{"compound": "Ba₄Fe₄O₁₁", "space_group": "Cmmm", "method": "r²SCAN", "E_f [eV/atom]": -2.3}
{"compound": "Pt₃VO₈", "space_group": "P2/m", "method": "r²SCAN", "E_f [eV/atom]": -1.1}
{"compound": "Sr₃Fe₃O₈", "space_group": "Cm", "method": "r²SCAN", "E_f [eV/atom]": -2.3}
{"compound": "NiAs-type MgS", "space_group": "P6₃/mmc", "method": "r²SCAN", "E_f [eV/atom]": -1.6, "lab value": "MgS (Fm-3m): formation enthalpy -346 kJ/mol (298.15 K)"}